Simulation summary

1. SrSb₂ (P2₁/m, No. 11), (0 1 0) surface plane, 10.8 Å thick film: PBEsol nearest-neighbor distance averaged over all atoms 3.024 Å, distance between the top and bottom atomic planes of the slab 9.078 Å, minimum nearest-neighbour distance 2.814 Å
2. CuScBaTe₃ (P2₁/m, No. 11), (1 1 0) surface plane, 7.6 Å thick film: HSE06 nearest-neighbor distance averaged over all atoms 2.805 Å, distance between the top and bottom atomic planes of the slab 7.275 Å, minimum nearest-neighbour distance 2.550 Å